formula; system; method; mean 2D Young's modulus [N/m]
Si; sheet; PBE; 69.93